First-principles data

trigonal cadmium magnesium zinc sulfide (CdMg2ZnS4) in P3m1 (P3m1 atomic arrangement with 40% mixed pairs) was studied in B3PW91, where its calculated band-gap energy equals 3.41 eV.

tetragonal NbFeGa5 intermetallic in P4/mmm (using the ZrFeGa5 cell parameters) was studied in SOGGA, where its density of electronic states g(E) within roughly 0.2 eV on either side of the Fermi level equals 0.510 states/eV per atom.

Within DFT-LDA, Heusler Ni2CuSn is found to have a density of electronic states g(E) within roughly 0.2 eV on either side of the Fermi level of 0.504 states/eV per atom and a Fermi velocity averaged over the Fermi surface of 6.582 10⁵ m/s.

Within HISS, orthorhombic CaPdMn intermetallic in Imma (remark: not the ground state) is found to have a calculated band-gap energy of 0.00 eV.

Mg2PbBe2Te5 in R3m was studied in DFT (PBEsol), where its calculated minimum vertical band gap equals 1.179 eV.

rhombohedral MgBe4SSe4 in R3m (+1% equibiaxial strain in (10-10)) was studied in PET-OMAD-S (machine-learned potential), where its mean atomic volume equals 18.2 Å^3/atom.

TlVS2O8 in C2/m was studied in r2SCAN meta-GGA, where its largest on-site spin moment equals 1.860 μB.

Sn2HgSeTe2 in I4/mmm (on the lattice of Pb2HgSeTe2) was studied in HSE06 hybrid DFT, where its calculated band-gap energy equals 0.00 eV.